DFT results

[DFT-r2SCAN] FeCo2Sn3 [Cmmm]: theoretical electronic band gap = 0.00 eV
[DFT-r2SCAN] tetragonal cadmium germanium arsenide [P-4m2]: bulk modulus = 60 GPa; vs measured: CdGeAs2 (I-42d): bulk modulus = 69.7 GPa
[r²SCAN+rVV10] monoclinic Bi1 Sc1 Se3 [P2₁/m]: enthalpy of formation = -1.19 eV atom⁻¹
[DFT-r2SCAN] V3CoNi2Si3 [P21/c], (010) surface: E_surf = 2.69 J/m2